Calculated properties

At the HSEsol level, ReVS3Se (P3m1) shows a computed band gap of 0.00 eV.

According to PET-MAD-S 1.6+D3(BJ) (machine-learned potential), Cu2BeSiS3Se (Cm) has a frequency of the lowest Γ-point optical mode (negative values denote imaginary frequencies) of 94.45 cm⁻¹.